DFT results

formula, system, method, remark, result
antiparallel bilayer of HfS2 on H-MoTe2 midway between AbA BaC and AbA CbA stacking, "atomic planes listed from the bottom, A/B/C for anions, layers strained to share one in-plane unit cell", DFT-LDA, "not checked against measurements; rough, as the gap is nearly or fully closed", relative energy with respect to AbA BaC stacking 6.74 meV per unit cell; spacing of the atomic planes bounding the van der Waals gap 3.168 angstrom; electrostatic potential offset between vacuum plateaus (top minus bottom) -369.4 mV
antiparallel bilayer of CdI2-type ZnCl2 on H-MoTe2 midway between AbA BaC and AbA CbA stacking, "atomic planes listed from the bottom, A/B/C for anions, layers strained to share one in-plane unit cell", optB86b-vdW, not checked against measurements; sensitive to the choice of valence shells, relative energy with respect to AbA BaC stacking 13.57 meV per unit cell; spacing of the atomic planes bounding the van der Waals gap 3.475 angstrom
antiparallel bilayer of PtS2 on H-MoTe2 midway between AbA BaC and AbA CbA stacking, "atomic planes listed from the bottom, A/B/C for anions, layers strained to share one in-plane unit cell", optB86b-vdW, not checked against measurements; sensitive to the choice of valence shells, relative energy with respect to AbA BaC stacking 25.04 meV per unit cell; spacing of the atomic planes bounding the van der Waals gap 3.273 angstrom
bilayer of PtSSe (S-Pt-Se from the bottom) on H-MoTe2 in AbA AcB stacking, "atomic planes listed from the bottom, A/B/C for anions, layers strained to share one in-plane unit cell", optB86b-vdW, not checked against measurements; sensitive to the choice of valence shells, relative energy with respect to AbA BaC stacking 97.99 meV per unit cell; spacing of the atomic planes bounding the van der Waals gap 3.819 angstrom